When a (001) surface slab of Sr2AuC (~10 Å thick, outermost Au replaced by As) is calculated with GGA-PBE, the work function is 2.71 eV.
When GeHfSiO6 (space group P2) is calculated with GGA-PBE, the density is 3.750 g/cc, the mean nearest-neighbour distance is 1.706 Å, the lattice parameter a is 5.365 Å, the b lattice parameter is 6.150 Å, the unit-cell edge length c is 5.666 Å and the β angle of the conventional unit cell is 117.3 degrees.